- BaAu8Bi3 in P3m1: DFT (r2SCAN) electronic DOS at the Fermi energy 0.23 per eV per atom